Simulation summary

When Au<sub>2</sub>AgCsSe<sub>2</sub> (space group C2/m) is calculated with HLE16, the hole effective mass (harmonic mean over directions) is 0.903 m_0.
We ran rev-vdW-DF2 on HfKCsF<sub>6</sub> (space group P312) (remark: doubtful) and found that its hole effective mass (harmonic mean over directions) is 3.777 m_0.
When In<sub>3</sub>TlH<sub>4</sub>S<sub>4</sub> (space group P1) is calculated with SOGGA, the hole effective mass (harmonic mean over directions) is 1.481 m_0.
When Mg<sub>2</sub>CaS<sub>3</sub> (space group Immm) is calculated with r2SCAN meta-GGA, the hole effective mass (harmonic mean over directions) is 0.572 m_0.
When Ag3VTe4 (space group P-43m) is calculated with DFT-LDA, the hole effective mass (harmonic mean over directions) is 0.387 m_0.
When Al<sub>2</sub>GaSc<sub>3</sub>N<sub>6</sub> (space group P-3m1) is calculated with DFT-LDA, the hole effective mass (harmonic mean over directions) is 0.666 m_0.
When InPO4 (space group F-43m) is calculated with DFT (PBEsol) (remark: doubtful), the hole effective mass (harmonic mean over directions) is 4.000 m_0.
We ran MS1 on La<sub>2</sub>MgSiO<sub>6</sub> (space group C2/m) and found that its hole effective mass (harmonic mean over directions) is 1.728 m_0.
When AlGa<sub>2</sub>NP<sub>2</sub> (space group Imm2) is calculated with r2SCAN meta-GGA, the hole effective mass (harmonic mean over directions) is 0.278 m_0.
We ran DFT (PBEsol) on GaNaGeBrCl<sub>5</sub> (space group P1) (remark: doubtful) and found that its hole effective mass (harmonic mean over directions) is 2.071 m_0.
When In<sub>2</sub>Tl<sub>3</sub>Cl<sub>2</sub>Br<sub>3</sub> (space group Cm) is calculated with r2SCAN+rVV10 (remark: doubtful), the hole effective mass (harmonic mean over directions) is 0.392 m_0.
When Ca<sub>3</sub>S<sub>2</sub>Se (space group P-3m1) is calculated with HLE16, the hole effective mass (harmonic mean over directions) is 0.724 m_0.
When Sc2InAl2N5 (space group I4mm) is calculated with DFT (PBEsol), the hole effective mass (harmonic mean over directions) is 0.537 m_0, the modulus of rigidity (Hill average) is 146.5 GPa, the VRH-averaged elastic modulus E is 356.0 GPa, the c<sub>11</sub> is 429.4 GPa and the c<sub>12</sub> is 64.54 GPa.
When ordered Sc<sub>0.5</sub>Ga<sub>0.125</sub>Al<sub>0.375</sub>N (space group R3m) is calculated with r2SCAN+D3(BJ), the hole effective mass (harmonic mean over directions) is 0.547 m_0.
When ordered CuGa<sub>0.5</sub>Al<sub>0.5</sub>Se<sub>0.5</sub>S<sub>1.5</sub> (space group P1) is calculated with DFT (PBEsol), the hole effective mass (harmonic mean over directions) is 0.406 m_0, the modulus of rigidity (Hill average) is 35.23 GPa, the VRH-averaged elastic modulus E is 92.82 GPa, the Poisson's ratio ν<sub>H</sub> in the Hill approximation is 0.318 and the longitudinal wave velocity of the polycrystalline aggregate is 5.484 km/s.
We ran r2SCAN+SOC on InHg<sub>2</sub>AgS<sub>4</sub> (space group I-42m) (remark: doubtful: the gap is so narrow that the bands may be inverted) and found that its hole effective mass (harmonic mean over directions) is 0.126 m_0.
We ran r2SCAN+SOC on ordered NaIn<sub>0.5</sub>Al<sub>0.5</sub>Se<sub>0.5</sub>S<sub>1.5</sub> (space group P1) (remark: doubtful) and found that its hole effective mass (harmonic mean over directions) is 0.774 m_0.
We ran DFT (PBEsol) on MgGePAs (space group I212121) and found that its hole effective mass (harmonic mean over directions) is 0.209 m_0, its modulus of rigidity (Hill average) is 27.41 GPa, its VRH-averaged elastic modulus E is 71.68 GPa, its Poisson's ratio ν<sub>H</sub> in the Hill approximation is 0.308 and its longitudinal wave velocity of the polycrystalline aggregate is 5.214 km/s.
When ZnY<sub>2</sub>GeO<sub>6</sub> (space group R-3) is calculated with DFT (PBEsol) (remark: doubtful), the hole effective mass (harmonic mean over directions) is 1.708 m_0.
When BeMgCsBr<sub>5</sub> (space group P1) is calculated with TASK (remark: doubtful), the hole effective mass (harmonic mean over directions) is 3.248 m_0.
We ran TASK on SrCaSi (space group F-43m) and found that its hole effective mass (harmonic mean over directions) is 0.800 m_0.
When ZrHfPbCaO<sub>6</sub> (space group Cm) is calculated with r2SCAN+rVV10, the hole effective mass (harmonic mean over directions) is 1.758 m_0.
When ordered Mg<sub>0.25</sub>Cd<sub>0.75</sub>Se<sub>0.25</sub>Te<sub>0.75</sub> (space group R3m) is calculated with DFT-LDA, the hole effective mass (harmonic mean over directions) is 0.161 m_0.
We ran PBEsol+D3(BJ) on Na<sub>2</sub>KP (space group Fm-3m) and found that its hole effective mass (harmonic mean over directions) is 0.350 m_0, its modulus of rigidity (Hill average) is 20.84 GPa, its VRH-averaged elastic modulus E is 50.09 GPa, its c<sub>11</sub> is 49.13 GPa and its c<sub>12</sub> is 17.38 GPa.